PBE0-D3(BJ) predicts that the gas-phase reaction Ta(NMe2) → Ta + NMe2 has a d_reactant(Ta-N), leaving ligand of 1.917 Å, a total Wiberg-Mayer bond order to the leaving ligand of 1.31, a relaxed force constant of the breaking bond of 423 N/m, a total Bader charge of the departing ligand in the reactant complex of -0.48 e and a non-ZPE-corrected dissociation energy to fragments in their unrelaxed geometries of 361 kJ mol⁻¹.
PBE0-D3(BJ) gives the gas-phase reaction Ta(NtBu)(NMe2)3 → Ta(NtBu)(NMe2)2 + NMe2 a d_reactant(Ta-N), leaving ligand of 1.995 Å, a total Wiberg-Mayer bond order to the leaving ligand of 0.92, a relaxed force constant of the breaking bond of 334 N/m, a total Bader charge of the departing ligand in the reactant complex of -0.55 e and a non-ZPE-corrected dissociation energy to fragments in their unrelaxed geometries of 401 kJ mol⁻¹.